DFT results

Ta_Ca (10-fold site) in orthorhombic Ca3SiO (No. 74) (on 1 of 18 sublattice sites) was studied in DFT (r2SCAN) (remark: doubtful), where its maximum local spin moment equals 1.239 Bohr magnetons.
Within MS0, a sheet of MnGeCl4 (C2/m) (1 layer) is found to have a maximum local spin moment of 4.555 Bohr magnetons.
Within HSE06+D3(BJ), a 2D slab of monoclinic ordered Hf0.5Ti0.5VSe4 (No. 12) (1 monolayer) is found to have a maximum local spin moment of 1.656 Bohr magnetons.
CuMnVO4 (Cmcm) was studied in DFT (r2SCAN) (remark: not the ground state), where its maximum local spin moment equals 4.439 Bohr magnetons.
monoclinic Rb4K2Fe2O5 (No. 8) was studied in r2SCAN+rVV10, where its maximum local spin moment equals 3.243 Bohr magnetons.
monoclinic MnFeTi3O8 (No. 8) was studied in DFT (PBEsol) (remark: not the ground state), where its maximum local spin moment equals 3.926 Bohr magnetons.
Ba5Co5O14 (P-3m1) was studied in mBEEF, where its maximum local spin moment equals 2.947 Bohr magnetons.
monoclinic Mn2CoO6 (No. 12) was studied in hybrid DFT (HSE06) (remark: not the ground state), where its maximum local spin moment equals 2.806 Bohr magnetons.
Within HSE12s, the (11-20) surface of Cs2LiCrBr6 (P-3m1) (11.2 Å film) is found to have a maximum local spin moment of 3.108 Bohr magnetons.
Within DFT (PBEsol), As_S in monoclinic ordered Na0.5Li0.5HS (No. 5) (on 1 of 8 sublattice sites) (remark: doubtful: the result may have an error that comes from the set-up or the analysis) is found to have a maximum local spin moment of 0.100 Bohr magnetons.
Within r2SCAN+rVV10, tetragonal Ag2MnSnS4 (No. 82) is found to have a maximum local spin moment of 4.287 Bohr magnetons.
Within r2SCAN+D3(BJ), B_C (site 1 of 4) in orthorhombic (pentafluorophenyl)silver(I) (AgC6F5) (No. 63) (dopant: B, 8.33%) is found to have a maximum local spin moment of 0.137 Bohr magnetons.